{"formula": "Bi2Mn2O3Se2", "sg": "I4/mmm", "case": "uniaxial strain ε = +1% along [100]", "xc": "DFT-PBE", "remark": "not the ground state", "length of lattice vector c [Å]": 19.33, "calculated density [g/cm3]": 7.740, "nearest-neighbor distance averaged over all atoms [Å]": 2.329, "minimum first-shell coordination distance d_min of Bi [Å]": 2.360, "largest Bi–ligand distance in the first coordination shell [Å]": 2.373, "mean lateral strain ε_lat [%]": -0.374}
{"formula": "VMoN2", "sg": "P-6m2", "case": "uniaxial strain ε = +1% along [11-20]", "xc": "DFT-PBE", "length of lattice vector c [Å]": 5.465, "calculated density [g/cm3]": 7.646, "nearest-neighbor distance averaged over all atoms [Å]": 2.111, "minimum first-shell coordination distance d_min of N [Å]": 2.097, "largest N–ligand distance in the first coordination shell [Å]": 2.163, "mean lateral strain ε_lat [%]": -0.193}
{"formula": "ilmenite cobalt metatitanate", "case": "(10-10) plane strained biaxially by +1.5%", "xc": "DFT-PBE", "length of lattice vector c [Å]": 14.21, "calculated density [g/cm3]": 4.884, "nearest-neighbor distance averaged over all atoms [Å]": 1.916, "minimum first-shell coordination distance d_min of Ti [Å]": 1.877, "largest Ti–ligand distance in the first coordination shell [Å]": 2.137, "strain component in the direction normal to (10-10) [%]": -1.356, "experiment": "unstrained CoTiO3 (ilmenite type, R-3): a = 5.066, c = 13.918 Å (298 K, X-ray diffraction); unstrained CoTiO3 (rhombohedral, R-3): density = 5 g/cm³ (298 K)"}
{"formula": "ZrRuN2", "sg": "R-3m", "case": "uniaxial strain ε = -1.5% along [11-20]", "xc": "DFT-PBEsol", "length of lattice vector c [Å]": 13.32, "calculated density [g/cm3]": 8.904, "nearest-neighbor distance averaged over all atoms [Å]": 2.162, "minimum first-shell coordination distance d_min of Ru [Å]": 2.138, "largest Ru–ligand distance in the first coordination shell [Å]": 2.151, "mean lateral strain ε_lat [%]": 0.449}
{"formula": "InAlO3", "sg": "R32", "case": "-2% biaxial strain in the (10-10) plane", "xc": "DFT-PBEsol", "length of lattice vector c [Å]": 13.32, "calculated density [g/cm3]": 6.118, "nearest-neighbor distance averaged over all atoms [Å]": 1.945, "minimum first-shell coordination distance d_min of In [Å]": 2.047, "largest In–ligand distance in the first coordination shell [Å]": 2.315, "strain component in the direction normal to (10-10) [%]": 1.769}
{"formula": "Cu2InGaO4", "sg": "P-3m1", "case": "(10-10) plane strained biaxially by +2%", "xc": "DFT-PBE", "length of lattice vector c [Å]": 11.91, "calculated density [g/cm3]": 5.942, "nearest-neighbor distance averaged over all atoms [Å]": 1.945, "minimum first-shell coordination distance d_min of O [Å]": 1.890, "largest O–ligand distance in the first coordination shell [Å]": 2.117, "strain component in the direction normal to (10-10) [%]": -1.910}
{"formula": "graphite (carbon)", "sg": "P63/mmc", "case": "(0001) plane strained biaxially by +2%", "xc": "rVV10", "remark": "doubtful", "length of lattice vector c [Å]": 6.762, "experiment": "unstrained C (graphite, P63/mmc): a = 2.46, c = 6.7 Å (300 K)"}
{"formula": "Zr2GeSiO8", "sg": "I-4", "case": "uniaxial strain ε = -1% along [100]", "xc": "DFT (LDA)", "length of lattice vector c [Å]": 10.43, "calculated density [g/cm3]": 5.770, "nearest-neighbor distance averaged over all atoms [Å]": 1.777, "minimum first-shell coordination distance d_min of Zr [Å]": 2.093, "largest Zr–ligand distance in the first coordination shell [Å]": 2.287, "mean lateral strain ε_lat [%]": 0.345}
{"formula": "Cd2Zn3S3Te2", "sg": "R3m", "case": "+0.5% biaxial strain in the (11-20) plane", "xc": "DFT-PBEsol", "length of lattice vector c [Å]": 51.34, "calculated density [g/cm3]": 5.155, "nearest-neighbor distance averaged over all atoms [Å]": 2.439, "minimum first-shell coordination distance d_min of Cd [Å]": 2.500, "largest Cd–ligand distance in the first coordination shell [Å]": 2.800, "strain component in the direction normal to (11-20) [%]": -0.543}
{"formula": "YSc2Al2N5", "sg": "R3m", "case": "(10-10) plane strained biaxially by -0.75%", "xc": "DFT-PBE", "length of lattice vector c [Å]": 38.09, "calculated density [g/cm3]": 4.645, "nearest-neighbor distance averaged over all atoms [Å]": 2.183, "minimum first-shell coordination distance d_min of Sc [Å]": 2.225, "largest Sc–ligand distance in the first coordination shell [Å]": 2.247, "strain component in the direction normal to (10-10) [%]": 0.489}
{"formula": "W5Ge3", "sg": "P63/mcm", "case": "(10-10) plane strained biaxially by -1%", "xc": "DFT-PBEsol", "length of lattice vector c [Å]": 5.092, "calculated density [g/cm3]": 15.79, "nearest-neighbor distance averaged over all atoms [Å]": 2.538, "minimum first-shell coordination distance d_min of W [Å]": 2.530, "largest W–ligand distance in the first coordination shell [Å]": 3.232, "strain component in the direction normal to (10-10) [%]": 0.991}
{"formula": "ErPt5", "sg": "P6/mmm", "case": "uniaxial strain ε = -2.4% along [11-20]", "xc": "DFT-PBEsol", "length of lattice vector c [Å]": 4.412, "calculated density [g/cm3]": 18.03, "nearest-neighbor distance averaged over all atoms [Å]": 2.692, "minimum first-shell coordination distance d_min of Er [Å]": 3.001, "largest Er–ligand distance in the first coordination shell [Å]": 3.445, "mean lateral strain ε_lat [%]": 0.712}
{"formula": "GeSiC2", "sg": "R3m", "xc": "PBE+D3(BJ)", "remark": "doubtful", "length of lattice vector c [Å]": 20.69}
{"formula": "MnFeNi6", "sg": "P4/mmm", "case": "(100) plane strained biaxially by +1%", "xc": "DFT-PBE", "length of lattice vector c [Å]": 7.181, "calculated density [g/cm3]": 8.465, "nearest-neighbor distance averaged over all atoms [Å]": 2.498, "minimum first-shell coordination distance d_min of Mn [Å]": 2.515, "largest Mn–ligand distance in the first coordination shell [Å]": 2.560}
{"formula": "Cu2PbSnTe4", "sg": "I-4", "case": "+1.6% biaxial strain in the (100) plane", "xc": "DFT-PBEsol", "length of lattice vector c [Å]": 12.74, "calculated density [g/cm3]": 6.250, "nearest-neighbor distance averaged over all atoms [Å]": 2.658, "minimum first-shell coordination distance d_min of Sn [Å]": 2.868, "largest Sn–ligand distance in the first coordination shell [Å]": 2.884, "strain component in the direction normal to (100) [%]": -2.680}
{"formula": "aluminium hydride (AlH3)", "sg": "R-3c", "case": "(10-10) plane strained biaxially by -0.75%", "xc": "DFT-PBEsol", "length of lattice vector c [Å]": 11.68, "calculated density [g/cm3]": 1.583, "nearest-neighbor distance averaged over all atoms [Å]": 1.720, "minimum first-shell coordination distance d_min of Al [Å]": 1.719, "largest Al–ligand distance in the first coordination shell [Å]": 1.723, "strain component in the direction normal to (10-10) [%]": 0.153, "experiment": "unstrained AlH3 (α, R-3c): a = 4.449, c = 11.804 Å, density = 1.477 g/cm³"}